* cubic Mn6AlGaN2 in Fm-3m, no. 225: hybrid DFT (HSE06) (remark: doubtful) volume 14 A^3/atom
* cubic HfZr3N in Pm-3m, no. 221: BEEF-vdW formation energy from the elements -0.7 eV atom⁻¹
* rhombohedral CaAgSeCl in R-3m, no. 166: HSE06+D3 density 4.402 g/cc, mean distance to the closest neighbouring atom 2.749 Å, cell parameter a 4.272 Å, unit cell dimension c 37.57 Å, mean Cl-site bond distance (CN = 3) 2.778 Å
* monoclinic PtS2Cl2 in C2/m, no. 12, uniaxially strained by +2.4% along [010], zero transverse strain: r2SCAN+D3(BJ) (remark: without LO-TO splitting) ω_max(Γ) 452 cm-1
* rhombohedral Ca4SiGe in R-3m, no. 166: PET-OMAD-S (machine-learned potential) shear modulus (VRH average) 20.99 GPa, Hill-averaged Young's modulus 53.20 GPa, C11 64.83 GPa, C12 23.03 GPa, C13 26.56 GPa, C33 61.18 GPa
* tetragonal KAcPb2Se4 in I4/mmm, no. 139: hybrid DFT (HSE06) cell parameter a 6.277 Å, unit cell dimension c 12.65 Å, density 6.641 g/cc, mean distance to the closest neighbouring atom 3.112 Å, average distance between Pb and its 6 nearest neighbours 3.147 Å
* GaSnSe3 in P-31m, +0.75% biaxial strain in the (0001) plane: r2SCAN+D3(BJ) volume 26 A^3/atom
* orthorhombic Fr4Au4Se3S in Imm2, no. 44: DD-RSH-CAM+SOC computed Eg (direct) 3.424 eV
* NbWO4 in P2/m: r2SCAN+rVV10 lowest zone-center optical phonon frequency (negative if imaginary) -320.1 cm-1
* rock salt lanthanum mononitride: r2SCANh (remark: doubtful: it includes the strain energy of another functional's geometry) energy difference ΔE with respect to the wurtzite phase -16.08 meV atom⁻¹
* orthorhombic Sr4OSe3 in Pmmm, no. 47: DFT (PBEsol) volume 27 A^3/atom
* rhombohedral Li2TlAsI6 in R-3, no. 148, uniaxial strain ε = +2% along [0001]: MACE-MPA-0 (machine-learned potential) volume 40 A^3/atom
* rhombohedral PbSb2SnO6 in R3, no. 146: DFT (PBEsol) directionally averaged hole effective mass (harmonic mean) 1.335 m0
* cubic ZrOsIrAl in F-43m, no. 216: DFT (r2SCAN) (remark: doubtful) average electron effective mass 0.41 m0
* Ru4GeSi in P4/mmm: DFT (r2SCAN) density 9.284 g/cc, mean distance to the closest neighbouring atom 2.427 Å, cell parameter a 3.984 Å, unit cell dimension c 5.691 Å, mean Ru-site bond distance (CN = 4) 2.448 Å
* Ba2GaSbO6 in Fm-3m: HISS+SOC computed Eg (direct) 3.564 eV, shear modulus (VRH average) 96.37 GPa, Hill-averaged Young's modulus 244.6 GPa, C11 253.6 GPa, C12 138.0 GPa, C44 135.8 GPa